Computed values

Y5Ru4Ga [P4/mmm] | HSE06 hybrid DFT (remark: doubtful: it includes the strain energy of another functional's geometry) | formation enthalpy: -0.50 eV per atom
LaYGeSe(11-20) [R3m], 4.2 Å thick layer | HSE12s | theoretical min. direct gap: 0.974 eV
MgLaYAg(110) [P4mm], 10.6 Å thick layer | HSE06 hybrid DFT | WF: 3.33 eV
Rh2O3(II)-type aluminium oxide, Te incorporated on the Al sublattice, 1 of 16 replaced | HSE12s | theoretical width of the largest electronic gap close to EF: 2.428 eV | theoretical energy separation between the highest filled and lowest empty states: 1.989 eV | net μ_spin per cell: 1 μB | maximum spin magnetic moment on a single atom: 0.209 μB [measured: undoped Al2O3 (phase not stated): band gap = 8.8 eV]
K2HgCl4 [C2/m], (001) surface, 20.6 Å film | DFT (PBEsol) | E_vac − E_VBM: 5.78 eV
La2Sc2Sb2P(100) [I4/mmm], 9.6 Å thick layer | HSE06 hybrid DFT | WF: 3.16 eV
ordered Rb0.5Na0.5HgBr3(11-20) [R-3], 14.2 Å thick layer | HSE12s+SOC (remark: doubtful: the cells may differ in a second way, such as a distortion that only some of them made, so their differences needn't come from the stated change) | E_vac − E_VBM: 7.63 eV
NaAg4Cl5 [I4/mmm] | DFT (PBEsol) | θD^el: 167.2 K
VPd2Au2(110) [I4/mmm], 7.8 Å thick layer | r²SCAN+SOC | WF: 4.90 eV
AuHgS [C2/m] | PET-OMAD-S+D3(BJ) (machine-learned potential) (remark: doubtful: it relaxed to a cell whose proportions differ from the given one's by over 8%) | formation enthalpy: -0.09 eV per atom
Rb3FeO3 [C2/m], F substituting for O (5-fold site), 1 in 12 | B3LYP | theoretical width of the largest electronic gap close to EF: 2.686 eV | theoretical energy separation between the highest filled and lowest empty states: 2.686 eV | net μ_spin per cell: 1 μB | maximum spin magnetic moment on a single atom: 3.801 μB
MnBi2Te4 [P-1], neutral vacant Mn site (site 2 of 2), 28-atom cell, μi = μi(pure element) | MACE-MPA-0 (machine-learned potential) (remark: not the ground state) | defect formation enthalpy ΔHf: 0.43 eV
MgRhZn, slab cut parallel to the (001) plane, thickness: approx. 14 Å, indexing: ordered cell, substitution: Cd for outermost Mg | r2SCAN meta-GGA | WF: 4.17 eV
TiCoAl4 [Amm2] | DFT (PBEsol) | volume: 14.2 A^3/atom
ordered TiSi0.5Ge1.5 [C222], neutral vacant Si site, 36 atoms/cell | r²SCAN+rVV10 | average DOS within approximately ±0.4 eV of the Fermi level: 0.445 states/eV per atom
ordered Al0.5Ga0.5SbO4 [P2] | DFT (PBEsol) (remark: doubtful) | hole effective mass mh* harmonically averaged over directions: 2.368 m_e